Simulation summary

Within r2SCAN, Pb3Ge2Sn (P3m1, no. 156) (remark: doubtful: it includes the strain energy of another functional's geometry) is found to have an energy of formation of 0.19 eV/atom. Within PBE, niobium pentoxide (Pmmn, no. 59) (remark: doubtful: it includes the strain energy of another functional's geometry) is found to have an energy of formation of -2.70 eV/atom. In experiments on Nb2O5 (monoclinic), the formation enthalpy is -1897 kJ/mol (298 K). Hf3Zr3TiN7 (I4mm, no. 107) was studied in PET-OMAD-S (machine-learned potential), where its energy of formation equals -1.93 eV/atom. Within PBEsol, ordered RbO3I0.5Br0.5 (Cm, no. 8) (remark: doubtful) is found to have an energy of formation of -0.94 eV/atom.